* SrPb₂C₃O₉ [C2, monoclinic]: DFT (r2SCAN) (remark: doubtful: the cell and its end members may not have kept one structure) energy of mixing from PbCO3 and SrCO3 in the R32 structure -5.071 meV/atom